YbGa (Pm-3m), (110) facet, thickness t = 12.4 Å
functional: MS-PBEl
remark: doubtful: it includes the strain energy of another functional's geometry
surface energy γ: 0.80 J/m²

Ta2WC3 (I4/mmm), (001) facet, thickness t = 6.6 Å
functional: DFT (PBEsol)
theoretical energy band gap: 0.00 eV